MACE-MPA-0 (machine-learned potential) gives monoclinic HgMg5O6 (space group C2/m) a lowest optical phonon at the zone centre (negative if imaginary) of 102.0 cm⁻¹. LDA gives trigonal H6K2LiMn (space group P-3m1) a lowest optical phonon at the zone centre (negative if imaginary) of 84.40 cm⁻¹.